Computed values

Within HSE06+D3, tetragonal oxygen difluoride [I4₁/amd] (at 1 GPa) is found to have a minimum optical phonon frequency ω_min at the Γ point (imaginary modes negative) of -31.03 cm⁻¹.
Within rVV10, monoclinic ruthenium tetraoxide [C2/c] is found to have a minimum optical phonon frequency ω_min at the Γ point (imaginary modes negative) of 48.84 cm⁻¹.
Within DFT (PBEsol), tetragonal Ti₂RuZn intermetallic [P4/mmm] (+2% uniaxial strain along [001], other dimensions held) is found to have a minimum optical phonon frequency ω_min at the Γ point (imaginary modes negative) of 149.9 cm⁻¹.
Within DFT (PBEsol), CsMgAgTe2 [I-4m2] is found to have a minimum optical phonon frequency ω_min at the Γ point (imaginary modes negative) of 44.70 cm⁻¹, a mean high-frequency relative permittivity of 6.396 and a direction-averaged n(0) of 2.529.